Computed values

The band of the O-H stretch of hydrogen-bonded OH bonded to Si (the higher in wavenumber of 2 such; one mode per cell) at the reacting site before the step O-Mo(NMe2)3* → O-MoH(NMe2)2* + MeN=CH2 (earlier: Mo(NMe2)4 binds at O-H and loses NMe2 as HNMe2) on hydroxylated (101) face of α-cristobalite SiO2 with 4.9 OH nm⁻² present as single silanols (1.6 nm² cell) was studied in rev-vdW-DF2 (remark: such values missed their lab check in r2SCAN+rVV10), where its harmonic wavenumber equals 3358 cm-1.